First-principles data

According to HSE06//r2SCAN+rVV10, a reconstructed, F-bearing fluorinated wurtzite ZnO(10-10) surface with 4.5 HF/nm² adsorbed (lateral cell area of 1.34 nm²) (remark: a rebuilt layer, which a real surface needn't reach) has a highest occupied level of the slab's upper half (relative to vacuum) of -8.12 eV and a lowest unoccupied level of the slab's upper half (relative to vacuum) of -4.74 eV.

At the ωB97X-D3(BJ) level, gaseous H2S2⁺ (doublet, cation of: disulfane) shows a Hirshfeld charge on each SH group of 0.50 e and a Hirshfeld spin population on each SH group of 0.50.

According to ωB97X-D3(BJ), gaseous TaCl3⁻ (quartet, anion of: tantalum trichloride) (remark: a ground state's spin is unsure) has a zero-point energy of 0.072 eV.

At the HSE06-D3(BJ)//r2SCAN+rVV10 level, the reaction CH3* + H* → CH4(g) (recombinative desorption) at two neighbouring top atoms (Ga-CH3 and Ga-H) on H/GaN(0001) (adsorbed H outside the reacting site, 1 Mg atom in the nearest like top-layer site not bonded to it) (H adatoms at 0.75 per surface atom, 1.05 nm² cell) (remark: not checked against measurements; other bonds change too; the surface rearranged as it relaxed) shows a reaction energy (to the separated products) of -0.04 eV and a reaction energy (to the adsorbed products, before desorption) of -0.38 eV.

At the r2SCAN+rVV10//rev-vdW-DF2 level, the reaction BH2N(CH3)2* → N(CH3)2* + BH2* on Mo(110) (remark: not checked against measurements) shows a reaction energy (each species adsorbed separately) of 0.30 eV.

According to transition-state theory on rev-vdW-DF2//r2SCAN+rVV10, the reaction SnCl2(g) + H* → SnHCl2* (insertion in a surface bond) at a surface Si atom on hydrogen-covered (110) surface of silicon (periodic cell with a 1.25 nm² cross section) (remark: not checked against measurements) has a log10 of the rate constant of crossing the barrier in s⁻¹ (from the adsorbed state, 800 °C) of 4.8 and a log10 of the rate constant of crossing the barrier in s⁻¹ (from the adsorbed state, 1000 °C) of 6.0.

At the HISS level, a Si dangling bond (backed by one Ge, one O and one Si) with P in place of the Si near the interface of HfO2/SiO2 on Si0.75Ge0.25(001) strained to Si (depth 0.6 Å in Si0.75Ge0.25 from interface 1, upper Si0.75Ge0.25(001)/SiO2 interface) (remark: one site in one model; shallow levels aren't counted) shows a stable charge across the gap of Si0.75Ge0.25 of 0.00 e.

At the transition-state theory on PBEsol level, a single H adatom on bare rutile TiO2(110) (remark: the same calculation in r2SCAN+rVV10 missed its lab check on barriers; depends on the slab's thickness; the prefactor is assumed, and may be tenfold off) shows a rate per path of hopping in the second easiest direction (25 °C) of 4.1e-22 s⁻¹, a rate per path of hopping in the second easiest direction (100 °C) of 3.8e-15 s⁻¹, a rate per path of hopping in the second easiest direction (250 °C) of 3.6e-07 s⁻¹ and a rate per path of hopping in the second easiest direction (400 °C) of 0.010 s⁻¹.

At the ωB97M-V//ωB97X-D3(BJ) level, the gas-phase dissociation VCl3(SMe)⁺ → VCl2(SMe) + Cl⁺ (remark: not checked against measurements) shows a dissociation energy at 0 K of 7.18 eV.

According to rev-vdW-DF2//r2SCAN+rVV10, the etch step *OH + *OH → *O + H2O(g) (H2O forming from OH and a neighbouring OH; once the site has reacted with 2 HCl) on pristine tetragonal SrTiO3(001) with SrO termination (lateral cell area of 1.21 nm²) (remark: not checked against measurements; the product is barely a minimum) has a desorption energy of the gaseous product of 1.00 eV.

At the B2GP-PLYP-D3(BJ)//ωB97X-D3(BJ) level, cleavage of the CHBrI–F bond in gas-phase CHFBrI (remark: not checked against measurements) shows a bond dissociation energy at 0 K of 4.43 eV.

At the PBE0-D3(BJ)/SMD//B3LYP-D4 with no outer waters level, the aqueous conversion of [Ta(C2H3O2)(OH)5]⁻ (octahedral, singlet, ligand bound by 1 carboxyl O) to [Ta(C2H3O2)(OH)5]⁻ (pentagonal bipyramidal, singlet, ligand bound by 2 carboxyl O) (ligand, in any protonation state: acetate) (remark: not checked against measurements) shows a standard Gibbs energy change at 25 °C of 11.1 kJ/mol.

At the PBE0-D3(BJ)//ωB97X-D3(BJ) level, the ionizing collision of an electron with a free AgCl molecule yielding Ag + Cl⁺ + 2e (remark: not checked against measurements) shows a thermochemical threshold energy at 0 K of 16.08 eV.

According to transition-state theory on ωB97M-V//r2SCAN+rVV10, the reaction BuSH → SBu* + H* (by S-H scission; BuSH = butanethiol) on clean a-HfO2 surface (1.19 nm² slab cell, gas phase at 10 Pa) (remark: r2SCAN+rVV10 missed its lab check on sticking probabilities; no saddle was found; one patch of a glass that a learned potential made) has a log10 of the forward rate per site in s⁻¹, ignoring the reverse reaction (250 °C) of 4.4.

According to r2SCAN, a vacancy of Ga next to interstitial H in InGaZnO4 (space group P2/m) (with its cations ordered, in its lowest form at each charge) (remark: not checked against measurements) has a relaxation volume (charge -2, Fermi level at the valence band top) of 0.0 Å³, a relaxation volume (charge -2, Fermi level at the conduction band bottom) of -6.4 Å³, a slope of the formation energy with tensile biaxial strain in the (001) plane (charge -2, Fermi level at the valence band top) of -157 meV/% and a slope of the formation energy with tensile strain under uniaxial stress along [100] (charge -2, Fermi level at the valence band top) of -23 meV/%.

At the CCSD(T)//ωB97X-D3(BJ) level, the gas-phase dissociative ionization e⁻ + BH2(iPr) → BH(iPr)⁺ (rearranged) + H + 2 e⁻ (remark: not checked against measurements) shows a thermochemical threshold energy at 0 K of 11.12 eV.